Calculations on the ionizing electron–Ir(SiH3)(CO)2 collision producing Ir(SiH3)(CO) + CO⁺ + 2e in the gas phase with ωB97M-V//ωB97X-D3(BJ) (remark: not checked against measurements) yield a thermochemical threshold energy at 0 K of 16.17 eV.